Ti2FeAl3 (R-3m, #166) | r²SCAN | enthalpy of formation: -0.4 eV/atom
TlNi2GeO3(AsO4) (P-3, #147) | r2SCAN+U+rVV10 | enthalpy of formation: -1.5 eV/atom
aluminum antimonate (P21212, #18) | r2SCAN+rVV10 | enthalpy of formation: -2.4 eV/atom
KLaAuAs (P4/mmm, #123) | r2SCAN+rVV10 | enthalpy of formation: -0.8 eV/atom
Y2Os3BeSi4 (P-4m2, #115) | r²SCAN | enthalpy of formation: -0.7 eV/atom
Y2Zr3Ta2C6 (R-3m, #166) | r²SCAN | enthalpy of formation: -0.8 eV/atom
chalcopyrite ZnGeP2 (I-42d) | r²SCAN | enthalpy of formation: -0.3 eV/atom [observed: formation enthalpy -96.7 kJ/mol, or -0.251 eV/atom]
K16CoMo7O32 (Pm) | r2SCAN+U | enthalpy of formation: -2.1 eV/atom
La2Nb2O7Br2 (P42/m, #84) | r²SCAN | enthalpy of formation: -3.0 eV/atom
Na4CaCr3O12 (Ia-3, #206) | r²SCAN | enthalpy of formation: -2.2 eV/atom
LaRuOsSi2 (Cmme) | r²SCAN | enthalpy of formation: -0.9 eV/atom
CsMg5H11 (P-421m) | r2SCAN+rVV10 | enthalpy of formation: -0.3 eV/atom
beryllium tungstate (P63mc, #186) | HSE06 | enthalpy of formation: -2.4 eV/atom
MgHgTe2 (R-3m, #166) | r2SCAN+rVV10 | enthalpy of formation: -0.4 eV/atom
Mg2BeS3 (Cmc21) | HSE06 | enthalpy of formation: -1.4 eV/atom
Mg4Co2TiO8 (I4/mmm, #139) | r²SCAN | enthalpy of formation: -2.5 eV/atom
ScHf7W4C12 (Pm, #6) | r²SCAN | enthalpy of formation: -0.7 eV/atom
RbLiCuPO4 (P32) | r²SCAN | enthalpy of formation: -2.0 eV/atom
Zr (P63/mmc) | r²SCAN | enthalpy of formation: 0.1 eV/atom
BaAl2Te4 (P4/nbm, #125) | r2SCAN+rVV10 | enthalpy of formation: -1.1 eV/atom
Be2GaGe2N5 (P21, #4) | r²SCAN | enthalpy of formation: -0.7 eV/atom
MgCdS2 (R-3m, #166) | r²SCAN | enthalpy of formation: -1.2 eV/atom
Pt2GaGeSe8 (C2/m) | r2SCAN+D4 | enthalpy of formation: -0.4 eV/atom
Co3WN4 (Pmn21, #31) | r²SCAN | enthalpy of formation: -0.1 eV/atom
BeWH4CO4 (F-43m, #216) | r2SCAN+rVV10 | enthalpy of formation: -1.5 eV/atom
Zn3Be8InTe12 (P1, #1) | r2SCANh | enthalpy of formation: -0.5 eV/atom
ThSn2GeO8 (I-42m, #121) | r²SCAN | enthalpy of formation: -2.3 eV/atom
Sc3Zn2AlN (Fd-3m) | PBEsol | enthalpy of formation: -0.9 eV/atom
NaBaScMoO6 (F-43m, #216) | r²SCAN | enthalpy of formation: -2.8 eV/atom
CsSc15In14Hf6Se42 (R-3, #148) | r2SCAN+rVV10 | enthalpy of formation: -1.4 eV/atom
Sc3C2 (Fddd, #70) | r²SCAN | enthalpy of formation: -0.6 eV/atom
PtCu6 (R-3m, #166) | r²SCAN | enthalpy of formation: 0.0 eV/atom